Computed values

[r2SCAN] Sc4GaC2Sb (P-6m2): imaginary dielectric function ε2 (interband only) at 3 eV = 7.3, imaginary dielectric function ε2 (interband only) at 5 eV = 8.2
[r2SCAN] Y6CN2S3 (C2/m): imaginary dielectric function ε2 (interband only) at 3 eV = 3.0, imaginary dielectric function ε2 (interband only) at 5 eV = 5.7
[r2SCAN] SrCa2Pd2 (C2/c): imaginary dielectric function ε2 (interband only) at 3 eV = 5.2, imaginary dielectric function ε2 (interband only) at 5 eV = 3.3
[r2SCAN+rVV10] AgAuTe4 (P2/c): imaginary dielectric function ε2 (interband only) at 0.5 eV = 4.3, imaginary dielectric function ε2 (interband only) at 0.75 eV = 13, imaginary dielectric function ε2 (interband only) at 1 eV = 31, imaginary dielectric function ε2 (interband only) at 1.25 eV = 38, imaginary dielectric function ε2 (interband only) at 1.5 eV = 31, imaginary dielectric function ε2 (interband only) at 2 eV = 25
[r2SCAN+rVV10] KCd4As3 (R-3m): imaginary dielectric function ε2 (interband only) at 0.5 eV = 1.4, imaginary dielectric function ε2 (interband only) at 0.75 eV = 1.8, imaginary dielectric function ε2 (interband only) at 1 eV = 2.9, imaginary dielectric function ε2 (interband only) at 1.25 eV = 4.6, imaginary dielectric function ε2 (interband only) at 1.5 eV = 7.3, imaginary dielectric function ε2 (interband only) at 2 eV = 8.5
[r2SCAN] ScTiAl2 (P4/mmm): imaginary dielectric function ε2 (interband only) at 0.5 eV = 26, imaginary dielectric function ε2 (interband only) at 0.75 eV = 28, imaginary dielectric function ε2 (interband only) at 1 eV = 27, imaginary dielectric function ε2 (interband only) at 1.25 eV = 25, imaginary dielectric function ε2 (interband only) at 1.5 eV = 20, imaginary dielectric function ε2 (interband only) at 2 eV = 19
[r2SCAN+rVV10] BaTe3 (Pmm2): imaginary dielectric function ε2 (interband only) at 0.5 eV = 40, imaginary dielectric function ε2 (interband only) at 0.75 eV = 9.1, imaginary dielectric function ε2 (interband only) at 1 eV = 5.7, imaginary dielectric function ε2 (interband only) at 1.25 eV = 5.4, imaginary dielectric function ε2 (interband only) at 1.5 eV = 4.1, imaginary dielectric function ε2 (interband only) at 2 eV = 3.2
[r2SCAN] Hf3O (R-3c): imaginary dielectric function ε2 (interband only) at 0.5 eV = 36, imaginary dielectric function ε2 (interband only) at 0.75 eV = 31, imaginary dielectric function ε2 (interband only) at 1 eV = 32, imaginary dielectric function ε2 (interband only) at 1.25 eV = 28, imaginary dielectric function ε2 (interband only) at 1.5 eV = 26, imaginary dielectric function ε2 (interband only) at 2 eV = 17